Computed values

With rSCAN, we obtain for AlSb (F-43m) a B0 of 56 GPa. Experiment gives it a bulk modulus of 58 GPa (zincblende).